Simulation summary

monoclinic HfO2, Ti–H defect pair (Ti_Hf–H_i), total magnetic moment 1 μB for q = 0 and 0 μB for q = -1, metastable configuration at q = 0 by HISS (remark: one charge is never the lowest (negative U)) -> mass-weighted structural difference ΔQ = (Σ mi ΔR_i²)^½ between charge states 0 and -1 4.59 amu^½ Å, largest atomic displacement between the 0 and -1 charge states 1.15 Å
rutile SnO2 (#136), S dopant on an O site (S_O), total magnetic moment 0 μB for q = +6 and 1 μB for q = +5, metastable configuration at q = +5 by HSE06 (remark: it has rearranged away from the named sites; one charge is never the lowest (negative U); the same atoms are lower as another defect; an unsure charge correction) -> mass-weighted structural difference ΔQ = (Σ mi ΔR_i²)^½ between charge states +6 and +5 6.04 amu^½ Å, largest atomic displacement between the +6 and +5 charge states 0.62 Å
4H-SiC (P63mc), Si on C's site next to interstitial O, on the quasi-cubic site of C, net spin 0 μB at charge +2 and 1 μB at charge +1, in a metastable form at charge +2 by HISS (remark: one charge is never the lowest (negative U)) -> mass-weighted structural difference ΔQ = (Σ mi ΔR_i²)^½ between charge states +2 and +1 3.71 amu^½ Å, largest atomic displacement between the +2 and +1 charge states 0.46 Å
beta-Ga2O3 (C2/m), Ca on Ga's site next to a vacancy of O, on the O site with 3 Ga neighbours at a mean 1.91 Å and the Ga site with 6 O neighbours at a mean 2.00 Å, net spin 1 μB at charge +2 and 0 μB at charge +1, in a metastable form at charge +2 by DD-r2SCAN -> mass-weighted structural difference ΔQ = (Σ mi ΔR_i²)^½ between charge states +2 and +1 3.12 amu^½ Å, largest atomic displacement between the +2 and +1 charge states 0.22 Å
wurtzite AlN (P63mc), interstitial Al, net spin 0 μB at charge +3 and 1 μB at charge +2, in a metastable form at charge +2 by r2SCAN (remark: one charge is never the lowest (negative U)) -> mass-weighted structural difference ΔQ = (Σ mi ΔR_i²)^½ between charge states +3 and +2 5.23 amu^½ Å, largest atomic displacement between the +3 and +2 charge states 0.64 Å
hexagonal GaN, Fe–Zn defect pair (Fe_Ga–Zn_Ga), total magnetic moment 4 μB for q = 0 and 5 μB for q = -1, metastable configuration at q = 0 by r2SCAN -> mass-weighted structural difference ΔQ = (Σ mi ΔR_i²)^½ between charge states 0 and -1 1.02 amu^½ Å, largest atomic displacement between the 0 and -1 charge states 0.08 Å
α-Al2O3 (#167), Pt at an interstitial site (Pt_i), total magnetic moment 0 μB for q = +2 and 1 μB for q = +1 by r2SCAN -> mass-weighted structural difference ΔQ = (Σ mi ΔR_i²)^½ between charge states +2 and +1 5.53 amu^½ Å, largest atomic displacement between the +2 and +1 charge states 0.34 Å
monoclinic ZrO2 (P21/c), interstitial O, net spin 0 μB at charge 0 and 1 μB at charge -1 by DD-r2SCAN (remark: one charge is never the lowest (negative U)) -> mass-weighted structural difference ΔQ = (Σ mi ΔR_i²)^½ between charge states 0 and -1 5.75 amu^½ Å, largest atomic displacement between the 0 and -1 charge states 1.01 Å
BN (F-43m), Mn on B's site, net spin 4 μB at charge 0 and 5 μB at charge -1 by HSE06 -> mass-weighted structural difference ΔQ = (Σ mi ΔR_i²)^½ between charge states 0 and -1 0.64 amu^½ Å, largest atomic displacement between the 0 and -1 charge states 0.07 Å
rock-salt MgO, C dopant on an O site (C_O), total magnetic moment 1 μB for q = +3 and 2 μB for q = +2, metastable configuration at q = +2 by r2SCAN (remark: it has rearranged away from the named sites; one charge is never the lowest (negative U)) -> mass-weighted structural difference ΔQ = (Σ mi ΔR_i²)^½ between charge states +3 and +2 2.58 amu^½ Å, largest atomic displacement between the +3 and +2 charge states 0.33 Å
cubic GaP, Ga vacancy (V_Ga), total magnetic moment 3 μB for q = 0 and 2 μB for q = -1 by HSE06 (remark: the spin is unsure) -> mass-weighted structural difference ΔQ = (Σ mi ΔR_i²)^½ between charge states 0 and -1 2.98 amu^½ Å, largest atomic displacement between the 0 and -1 charge states 0.23 Å
α-quartz GeO2, Y dopant on a Ge site (Y_Ge), total magnetic moment 2 μB for q = +1 and 1 μB for q = 0 by HSE06 (remark: it has rearranged away from the named sites; the same atoms are lower as another defect; the spin is unsure) -> mass-weighted structural difference ΔQ = (Σ mi ΔR_i²)^½ between charge states +1 and 0 11.20 amu^½ Å, largest atomic displacement between the +1 and 0 charge states 0.84 Å
cubic diamond (C), substitutional Se atom (Se_C), total magnetic moment 0 μB for q = 0 and 1 μB for q = -1, metastable configuration at q = 0 by HSE06 -> mass-weighted structural difference ΔQ = (Σ mi ΔR_i²)^½ between charge states 0 and -1 0.66 amu^½ Å, largest atomic displacement between the 0 and -1 charge states 0.06 Å
diamond cubic Si, Al–Al defect pair (Al_Si–Al_Si), total magnetic moment 1 μB for q = -1 and 0 μB for q = -2 by DD-r2SCAN (remark: the pair isn't bound at some charges) -> mass-weighted structural difference ΔQ = (Σ mi ΔR_i²)^½ between charge states -1 and -2 1.30 amu^½ Å, largest atomic displacement between the -1 and -2 charge states 0.09 Å